{"formula": "Hf1 O2", "sg": "Pca21", "case": "F(O)–V(O) pair, charge 0, spin 1/2, on the O site with 3 Hf at a mean 2.10 Å and the O site with 4 Hf at a mean 2.18 Å, about C1 symmetry, nucleus: Hf with 5 O at 2.05 to 2.33 Å and 1 F at 2.33 Å, with the most spin", "xc": "DD-PBE0 on HSE06 geometries", "remark": "hardly checked against measurements for such a metal; the electron may be partly the host's own; the orbital term is left out, and may be large; the isotropic part lacks core polarization", "isotropic component of the ¹⁷⁷Hf hyperfine tensor [MHz]": -6.54, "¹⁷⁷Hf dipolar HFC A_dip (A∥ = A_iso + 2A_dip) [MHz]": -4.84}
{"formula": "Ir(111) (clean surface)", "case": "surface Ir atom (bonded to 9 Ir, and to O of the adsorbate; 0.1 Å above the adsorbate-free surface's top heavy atom; one of 3 alike) beside the adsorbed product of the step OMe* → O* + CH3* (earlier: OMe is adsorbed alone), coverage 0.98 × 10¹⁴ cm⁻²", "xc": "r2SCAN on r2SCAN+rVV10 geometries", "remark": "the product may have lower forms", "ground-state Bader charge of Ir [e]": 0.19, "final-state Bader charge of Ir, including the core-hole charge [e]": 0.03}